Crystal	Case	Functional	Remark	Quadrupole coupling C_Q of ¹¹⁵In [MHz]
InGaZnO4 in a low-density amorphous state at 5.24 g/cm³	In atom (bonded to 6 O; 3.98 Å from the defect) at an O vacancy (charge +2; the missing O was bonded to 1 Ga and 2 Zn; nearest metals Zn at 1.9 Å, Zn at 2.0 Å, Ga at 2.2 Å, Zn at 3.3 Å and Ga at 3.5 Å)	LAK on r2SCAN geometries	such values missed their lab check, which had only other elements; a learned potential made the glass	191